Computed values

[PBE force theorem] LiCrSnSe4 (P2/m), transition: Néel: force-theorem Weiss temperature = -15 K, width of the magnon spectrum from force-theorem calculations = 36 meV, speed of spin waves within the force-theorem approach = 12.7 km s⁻¹